First-principles data

formula; space group; case; method; remark; work function [eV]; lab value
Ta2Si; I4/mcm; (101) surface, 9.8 Å film; r²SCAN; -; 3.98; -
GaBSb2; R3m; (11-20) surface, 6.0 Å thin film; GGA-PBEsol; -; 4.07; -
W2MoSi6; C222; (0 0 1) surface, 6.6 Å thin film; GGA-PBE; -; 4.29; -
HfWN2; P-6m2; (11-20) surface, 7.3 Å film; GGA-PBEsol; -; 4.25; -
Nb2WRuN3; Imm2; (1 0 0) surface, 4.2 Å thin film; GGA-PBEsol; -; 3.62; -
HfWO4; Cmmm; (1 0 0) surface, 10.2 Å thin film; RPBE; -; 4.50; -
hcp iron; -; (0001) surface, 9.6 Å thin film; GGA-PBE; doubtful; 5.17; Fe (α): work function = 4.5 eV (polycrystal, from Richardson plot, thermionic emission)
HfWC; P3m1; (11-20) surface, 7.7 Å film; GGA-PBEsol; -; 3.56; -
NiCu2; Immm; (1 0 0) surface, 5.0 Å thin film; GGA-PBEsol; -; 4.62; -
TiMoSi2; Pmn2_1; (1 0 0) surface, 7.9 Å thin film; GGA-PBE; -; 4.28; -
zinc indium sulfide; -; free-standing 2D crystal; GGA-PBE; doubtful; 6.48; -
LiZn3; P6_3/mmc; (0001) surface, 4.4 Å thin film; r²SCAN; -; 3.85; -
Zr4CN3; C2/m; (0 1 0) surface, 6.5 Å thin film; GGA-PBE; -; 2.71; -
Hf2Pt2Se3STe4; -; sheet; GGA-PBE; doubtful: the cells may differ in a second way, such as a distortion that only some of them made, so their differences needn't come from the stated change; 4.48; -
NbIrSi; Pnma; (0 0 1) surface, 7.3 Å thin film; r²SCAN; -; 4.47; -
Fe2Ni; -; (10-10)-cut slab, film thickness ~10 Å, {211}-oriented with respect to the parent cubic axes, Mn in place of the outermost Fe; AM05; -; 3.54; -
tin antimonide; P4/mmm; (1 1 0) surface, 8.7 Å thin film; GGA-PBE; -; 3.98; -
FeB-type titanium monosilicide; Pnma; (1 0 0) surface, 16.1 Å thin film; GGA-PBEsol; -; 2.97; -
Au3Zn; Pm-3m; (1 1 1) surface, 4.6 Å thin film; DFT-LDA; -; 5.21; -
PbSn3O4; -; Sb substituting for Pb in a sheet, 1 in 4; GGA-PBEsol; doubtful; 2.43; -
CoCu; P-6m2; (11-20) surface, 3.7 Å thin film; WC; -; 4.45; -
YAl2Si2; P-3m1; (11-20) surface, 6.3 Å thin film; r2SCAN+SOC; -; 4.04; -
Zr2SiGe; Pmn21; (010) surface, 14.0 Å film; GGA-PBEsol; -; 2.75; -
TiPtSe3Te; -; I substituting for Te in a sheet, 1 in 6; GGA-PBE; doubtful; 4.68; -